Calculated properties

[RPBE//rev-vdW-DF2] CF₂CO on Ir(211) (remark: the same calculation in rev-vdW-DF2 missed its lab check): adsorption energy (negative if bound) = -2.12 eV, formation energy (against H2O(g), CH4(g), HF(g) and H2(g)) = 4.87 eV
[PBE0-D3(BJ)] gas-phase reaction ZnCl(OSiMe3) → ZnCl + OSiMe3 (remark: not checked against measurements): bond dissociation enthalpy at 298 K = 402.9 kJ/mol, reaction entropy at 298 K and 1 bar = 158 J/(mol K)
[ωB97M-V//ωB97X-D3(BJ)] the gas-phase dissociative electron attachment e⁻ + SiH2(nPr) → SiH(nPr)⁻ + H (remark: not checked against measurements): thermochemical threshold energy at 0 K = 2.08 eV
[B2GP-PLYP-D3(BJ)//ωB97X-D3(BJ)] dissociative electron ionisation of isolated Sc(NH₂)₃ (products: Sc(NH₂)₂, NH₂⁺, 2 e⁻) (remark: not checked against measurements): thermochemical threshold energy at 0 K = 15.45 eV
[LAK + a wind-force scattering model] VAl₃ (I4/mmm, No. 139), jump of one matrix aluminum atom into an adjacent vacant aluminum site, D0_22 phase, 2.78 Å hop of Al from Wyckoff position 2b to Wyckoff position 4d, jump vector (-0.5, 0, -0.25) in fractional coordinates (remark: the same calculation in r2SCAN missed its lab check; the scattering model may not suit this case; may be far off, as the crystal has few carriers; the calculated sign isn't robust; its sign is often wrong in transition metals): electron-wind coefficient K, the wind's effective charge times the resistivity (negative if pushed along the electron flow) (current along the jump) = -43 μΩ cm
[HSE06 + a hydrogenic model with r2SCAN's band mass] CuAu-ordered AlGaAs₂, selenium on the arsenic site (Se_As), ordered phase of the alloy (remark: this method missed its lab check): transition level above valence band (+1/0) = 1.83 eV, transition level below conduction band (+1/0) = 0.02 eV
[RPBE on rescaled rev-vdW-DF2 geometries] Si substituting for one Mo atom at a depth of 1.4 Å in Mo(100) (remark: the same calculation in rev-vdW-DF2 missed its lab check on pure metals): substitution energy (Si taken from solid Si, Mo returned to solid Mo) = -0.20 eV, segregation energy (from the like site 4.6 Å deep, negative if this site is favored) = -0.13 eV
[HSE06 on r2SCAN geometries] non-crystalline In–Ga–Zn oxide with [In]:[Ga]:[Zn] = 1:4:1, Ga atom (bonded to 5 O; to 4 O without the defect; 3.49 Å from the defect) at an O vacancy (charge +2; the missing O was bonded to 3 Ga; nearest metals Ga at 1.8 Å, Ga at 2.1 Å, Ga at 2.3 Å, In at 2.8 Å and Ga at 3.3 Å) (remark: such values missed their lab check; a learned potential made the glass; includes a lasting rearrangement of the glass): quadrupole coupling C_Q of ⁷¹Ga = 15.6 MHz
[r2SCAN+rVV10] Ga,Ta co-doped antipolar orthorhombic Pbca Hf₀.₅Zr₀.₅O₂ with 3.12% Ga and 3.12% Ta on the cation sites, unstressed, disorder represented by a single Hf₁₅Zr₁₅GaTaO₆₄ quasirandom cell: mean Bader charge of Ga = 2.02 e, mean Bader charge of Hf = 2.73 e, mean Bader charge of Zr = 2.69 e, mean Bader charge of Ta = 3.04 e, mean Bader charge of O = -1.35 e
[harmonic transition-state theory on optB88-vdW//rev-vdW-DF2] reaction Zn(C2H5)(hfac)* → Zn(hfac)* + C2H5* on Rh(111), hfac: hexafluoroacetylacetonate (remark: the same calculation in rev-vdW-DF2 missed its lab check on barriers): log10 of the forward rate constant in s⁻¹ (200 °C) = 11.2, log10 of the forward rate constant in s⁻¹ (300 °C) = 11.4, log10 of the forward rate constant in s⁻¹ (400 °C) = 11.6, log10 of the backward rate constant in s⁻¹ (300 °C, per site at unit coverages) = 10.9, log10 of the reaction probability per collision from the gas (300 °C) = 0.0
[HSE06 on r2SCAN geometries] amorphous Ga-Zn oxide (Ga:Zn = 1:1), O atom (bonded to 2 Ga and 1 Zn at 1.82 to 1.98 Å) (the higher in coupling of 2 such), defect-free, quenched sample 2 (remark: such values missed their lab check; a learned potential made the glass): quadrupole coupling C_Q of ¹⁷O = 5.66 MHz
[B2GP-PLYP-D3(BJ)//ωB97X-D3(BJ)] gas-phase reaction e + Ta(CF₃)Cl₄ → Ta(CF₃)Cl₃ + Cl⁺ + 2e (remark: not checked against measurements): thermochemical threshold energy at 0 K = 16.72 eV